Crystal  System  Method  Shortest H-Nb bond length between adsorbate and surface [angstrom]
atomic H adsorbed on bare Nb(110)  coverage 0.81 per nm²  RPBE  2.04